| compound | symmetry | theory | remark | result |
|---|---|---|---|---|
| Al(SO4)F | P212121 | HSE | - | E$_{form}$ -2.28 eV atom⁻¹ |
| Cu2AlBS4 | I-4 | HSE | - | calculated band-gap energy 3.02 eV |
| BF3 | Cmcm | HSE | - | calculated band-gap energy 10.44 eV |
| Be7Se2I10 | C222 | r²SCAN | - | V/N 28.3 Å^3/atom |
| MgH$_{2}$F$_{4}$ | P2$_{1}$/c | r2SCAN+rVV10 | - | calculated minimum direct band gap 8.51 eV |
| UBC | Pnma | r²SCAN | - | calculated band-gap energy 0.00 eV |
| Pt$_{2}$IrSc | P4/mmm | r²SCAN | - | magnetic moment 0.00 μB/atom |
| AgPd3O4 | Pm-3n | GGA-PBEsol | - | V/N 11.6 Å^3/atom |
| Tl$_{5}$KS$_{3}$ | Pnma | r2SCAN+rVV10 | - | E$_{form}$ -0.56 eV atom⁻¹ |
| Cu$_{3}$La$_{3}$As$_{4}$ | I$\bar{4}$3d | r2SCAN+rVV10 | - | calculated band-gap energy 0.73 eV |
| Cs4KLiFe2F12 | R-3m | r2SCAN+U | the magnetic order is undecided | magnetic moment 0.00 μB/atom |
| MoCr$_{2}$LiO$_{6}$ | P1 | GGA-PBE | - | calculated minimum direct band gap 0.41 eV |